Crystal & Case & Method & Remark & Result \\
\hline
a-HfO$_2$ slab with 6.7 surface OH per nm² & reaction CH3S* + H* → MeSH at a full inhibitor layer of methanethiol (bound by MeSH + OH* → CH3S* + H2O; 3.3 per nm²), surface cell area 1.19 nm² & transition-state theory on optB88-vdW//r2SCAN+rVV10 & r2SCAN+rVV10 missed its lab check on layers' densities and losses; an unconfirmed saddle; one patch of a glass that a learned potential made; with estimated vibrations & log10(net TOF / s⁻¹) at 150 °C, without competing reactions -5.8; log10(net TOF / s⁻¹) at 250 °C, without competing reactions -1.4; log10(net TOF / s⁻¹) at 350 °C, without competing reactions 1.5; log10(net TOF / s⁻¹) at 450 °C, without competing reactions 3.6 \\
Sb adatom on free-standing monovacancy graphene (one C atom missing) & - & r2SCAN+rVV10 & this method missed its lab check & binding energy at the most stable site, relative to the free atom (positive = bound) 5.05 eV; saddle-point energy for passing through, measured from the free-atom limit 0.70 eV; most favourable site energy per Sb atom relative to bulk Sb -2.26 eV; formation energy of the pass-through transition state, referenced to bulk Sb 3.49 eV; ΔE$_{min}$ (ref. adatom on pristine sheet) -4.88 eV; saddle-point energy for permeation through the sheet, relative to an adatom on the pristine sheet 0.87 eV \\
*CH$_3$CH → *CH$_2$CH + *H on the N/Ti-terminated TiN(100) facet & - & RPBE//rev-vdW-DF2 & - & E$_{TS}$ − E$_{IS}$, with the adsorbed reactant as initial state 1.16 eV \\
near-interface O vacancy in Al$_2$O$_3$/Al$_{0.25}$Ga$_{0.75}$N(0001) & N-face (000-1) Al$_{0.25}$Ga$_{0.75}$N/a-Al$_2$O$_3$ interface 2, site 2.9 Å into the Al$_2$O$_3$, bonded to 3 Al & HISS & one site in one model; a metastable level in HSE06; the same calculation in HSE06 missed its lab check & thermodynamic charge-state transition energy (+1/0) from the valence band top of Al$_{0.25}$Ga$_{0.75}$N 2.04 eV \\
one O atom on free-standing monolayer 1H-MoS2 with O in place of one S of the upper face & - & r2SCAN+rVV10 & bonds of the sheet break open; the atom probably desorbs more easily than it passes; changing places with one of the sheet's atoms may be far easier & zero-point correction to the barrier to pass through the sheet from where it lands (from above) 0.00 eV \\
gas-phase dissociative electron attachment e⁻ + GaMe2(OEt) → GaMe(OEt) + CH3⁻ & - & B2GP-PLYP-D3(BJ)//ωB97X-D3(BJ) & not checked against measurements & reaction threshold energy from thermochemistry at 0 K 3.19 eV \\
B/P co-doped amorphous silica (3 B and 2 P per 14 Si, Si$_{28}$B$_6$P$_4$O$_{75}$ supercell) & one HCl molecule, guest in the most stable position of one cell, its centre 2.84 Å from the nearest atom of the empty glass, nearest guest–host pair H–O at 1.65 Å & rev-vdW-DF2 on r2SCAN+rVV10 geometries & not checked against measurements; the glass is a bond-switching model; for the intact gas, which may also react with the glass & energy of solution from the gas phase (negative if energetically favourable) -0.43 eV \\
aqueous cleavage of the Si-O bond of SiF3-OPO(OH)2 (a cluster model of phosphosilicate glass) by HF with H3O⁺ & microsolvated by 3 additional H2O, c(preassociated etchant) = 1 mol/L, associative path & r2SCAN-D4/SMD//B3LYP-D4 & this method missed its lab check & ΔG(separated reactants → reactant complex) at 25 °C -0.9 kJ mol⁻¹; Gibbs free energy of the first transition state (Si-F bond formation and H transfer) relative to the separated reactants at 25 °C 11.7 kJ mol⁻¹; free-energy difference at 25 °C (first intermediate, an adduct, minus separated reactants) -29.2 kJ mol⁻¹; Gibbs energy of the Si–O bond-forming transition state (TS2) at 25 °C measured from the reactants at infinite separation -18.0 kJ mol⁻¹; G(INT2, adduct) − G(separated reactants) at 25 °C -33.9 kJ mol⁻¹; free energy of the third transition state (Si-O bond breaking) with respect to the isolated reactants at 25 °C -10.3 kJ mol⁻¹ \\
vapor-phase H$_2$ addition to MoOF$_4$ producing MoH(OH)F$_4$ & - & transition-state theory with Eckart tunneling on ωB97M-V//ωB97X-D3(BJ) & not checked against measurements; may be far slower at low pressure & log10 of the reaction efficiency k/k$_{coll}$ at 100 °C in the high-pressure limit -34.2; log10 of the reaction efficiency k/k$_{coll}$ at 200 °C in the high-pressure limit -27.8; log10 of the reaction efficiency k/k$_{coll}$ at 300 °C in the high-pressure limit -23.5; log10 of the reaction efficiency k/k$_{coll}$ at 400 °C in the high-pressure limit -20.5 \\
non-crystalline Hf$_2$Si$_2$O$_5$N$_2$ & reaction Si-N + NH3 → Si-NH2 + H-N of one molecule with one Si-N bond, at one 1.78 Å bond picked for a low transition state, with the attacked Si bonded to 2 O and 2 N, and the leaving N to 1 Si and 3 Hf at angles of 98°, 112° and 136° to the bond, before the molecule comes & r2SCAN+rVV10 & a learned potential made the glass & net atomic charge on the attacked Si (Bader) 3.15 e; Bader charge q(N) of the leaving atom -1.98 e \\
surface reaction SiH$_3$F(ads) → SiH$_2$F(ads) + H(ads) on C49-TiSi$_2$(021) with Si termination (lattice parameters a < c < b) & - & optB88-vdW//rev-vdW-DF2 & the same calculation in rev-vdW-DF2 missed its lab check & E$_{TS}$ − E$_{IS}$, with the adsorbed reactant as initial state 0.21 eV; transition-state energy referenced to the vapor-phase reactant -0.15 eV \\
Σ37 (743)[-111] symmetric tilt grain boundary in bcc W & - & r2SCAN meta-GGA & this method missed its lab check; may depend on the cell's size & grain boundary energy 2.047 J m⁻²; excess volume divided by interface area, δV 0.18 angstrom \\
atomic F adsorbed on Si(111), with one F on each top Si atom & surface concentration 0.87E14 cm-2 & ωB97M-V//r2SCAN+rVV10 & not checked against measurements; an idealized termination; a bond of the surface opens & adsorption energy, negative when adsorption is favourable -3.34 eV; ΔE$_{ads}$ relative to ½ F$_2$(g) -2.52 eV \\
a-InGaZnO (In:Ga:Zn = 2:3:1) & Ga atom (bonded to 4 O; 3.63 Å from the defect) at an O vacancy holding one H (charge -1; as H on metal; the missing O was bonded to 1 In and 2 Ga; nearest metals Ga at 1.6 Å, Ga at 2.2 Å, In at 2.5 Å, Ga at 2.7 Å and Ga at 3.5 Å) & r2SCAN meta-GGA & not checked against measurements; a learned potential made the glass; it may ionize in a larger cell; metals trap two of the electrons, and in HSE06 such forms are almost never as stable as charge +1; without the cell's charged background, about 0.2 eV higher per unit of positive charge; with the core hole its sign may differ & ΔE$_B$(Ga 1s, initial state) with respect to the pristine-film Ga average -0.02 eV; initial-state Ga 1s core-level shift (CLS) from the same atom's binding energy in the pristine structure -0.03 eV \\
wurtzite AlN with Zn on 6.25% of the cation sites and compensating vacancies on 2.08% of the N sites & stress-free, one quasi-random Al45Zn3N47 cell, lowest unconstrained path found for polarization reversal in 48 formula units & DFT-LDA & not checked against measurements & switching barrier E$_b$ 84.6 meV per formula unit \\
β-Si$_3$N$_4$ & $\mathrm{P_{Si}}$–$\mathrm{H_{i}}$, net magnetization 0 μB (q = 0), 1 μB (q = -1) & r2SCAN + one-dimensional multiphonon theory with HSE06 coupling & it has rearranged away from the named sites; one charge is never the lowest (negative U); other routes probably dominate; such values missed their lab check badly, and real capture can be far faster & hole trapping cross-section at 300 K, direct multiphonon mechanism, trap charge -1 before capture 6e-21 cm² \\